DFT results

CoZnRbH6 (P312) by HSE06 hybrid DFT => calculated smallest direct gap 3.796 eV
RhBiSe (P213), at 6 GPa by WC => calculated smallest direct gap 0.728 eV